DFT results

RPBE + transition-state theory with r2SCAN vibrations predicts that Ni2Al3 (space group P-3m1) (stoichiometric compound) (remark: the same calculation in r2SCAN missed its lab check on diffusion in compounds; leaves out a mechanism that could be faster; a lower path may exist) has an in-plane (basal) diffusion activation energy Q of Ni at 300 °C (net atomic transport, not tracer) of 2.84 eV, a common logarithm of the basal-plane net-transport diffusivity (not the tracer value) of nickel in cm²/s at 100 °C of -38.6, a common logarithm of the basal-plane net-transport diffusivity (not the tracer value) of nickel in cm²/s at 300 °C of -25.2 and a common logarithm of the basal-plane net-transport diffusivity (not the tracer value) of nickel in cm²/s at 400 °C of -21.5.